Computed values

optB88-vdW run on TiS (#187) finished: density of states within about 0.4 eV of the Fermi level = 0.371 states/eV per atom
SOGGA run on Zn2MnPN4 (#42) finished: largest spin moment on one atom = 3.490 μB
r2SCAN meta-GGA run on Y2CuAgSe4 (#6) finished: volume = 25 Å³ per atom
r²SCAN-L run on YRu2GeSi (#107) finished: density of states within about 0.2 eV of the Fermi level = 0.490 states/eV per atom